Simulation summary

CuAl4Sb3Te2 (I-4m2) (temperature: 300) was studied in DFT (r2SCAN), where its lattice thermal conductivity along c at 300 K by the Boltzmann equation in r2SCAN equals 9.61 W/(m K).

delafossite CuRhO2 (R-3m) (temperature: 300) was studied in DFT (r2SCAN), where its lattice thermal conductivity along c at 300 K by the Boltzmann equation in r2SCAN equals 77.26 W/(m K) and its rise in the lattice thermal conductivity in r2SCAN at 300 K with one isotope of each element equals 2.9 %.